formula	space group	theory	average volume per atom [Å³/atom]
Bi3Sr3Ba4KTe3	R3	r2SCAN+rVV10	39.3
barium indium bismuth phosphide Ba24In15BiP32	P1	HSEsol	29.4
Sc2IF5	P4/mmm	r²SCAN	19.9
MgNi2Pt9Zn4	Pmmm	r²SCAN	14.2
Sc5SeS5	C2/m	r2SCAN+rVV10	19.4
mercury cadmium telluride HgCdTe2	I-42m	r2SCAN+rVV10	34.5
Ta6V13WS38	P-3	r²SCAN	19.1
CuInHfSe3	Cmcm	r2SCAN+rVV10	22.6
hafnium tin nitride Hf3SnN2	P-6m2	r²SCAN	14.8
lead gadolinium oxide PbGd15O24	P1	r²SCAN	15.8
Mn13Pt6Sb13	R3	r²SCAN	21.5
cadmium zinc telluride Cd7ZnTe8	F-43m	r2SCAN+rVV10	33.7